{"formula": "CaAg₆Pb₂", "sg": "P4/mmm", "xc": "r2SCAN", "K_0 [GPa]": 59}
{"formula": "TiFeAs", "sg": "P6̄2m", "xc": "PET-OMat-S (machine-learned potential)", "K_0 [GPa]": 130}
{"formula": "Rb₂SeCl₆", "sg": "Fm3̄m", "xc": "HSE06", "K_0 [GPa]": 12}
{"formula": "Zr₂Pt₂GaBi", "sg": "I4̄2d", "xc": "PBEsol", "K_0 [GPa]": 138}
{"formula": "Hg₅S₂Te₃", "sg": "I4̄m2", "xc": "PET-OMat-S (machine-learned potential)", "K_0 [GPa]": 38}
{"formula": "Al₂W₅", "sg": "R3̄m", "xc": "EAM (force field)", "K_0 [GPa]": 227}
{"formula": "MnFePdNi", "sg": "P2/m", "xc": "PBEsol", "remark": "not the ground state", "K_0 [GPa]": 173}
{"formula": "Co2AgCu2", "sg": "I4mm", "xc": "PET-OMat-S (machine-learned potential)", "K_0 [GPa]": 137}